crystal	symmetry	theory	result
SrAgIn2Sn	I4mm	r²SCAN	N(EF) including spin-orbit coupling 0.18 per eV per atom
Sc₅MgIr₄	#123	r²SCAN	N(EF) including spin-orbit coupling 0.37 per eV per atom; cohesive energy per atom with spin-orbit coupling (SOC) 5.64 eV per atom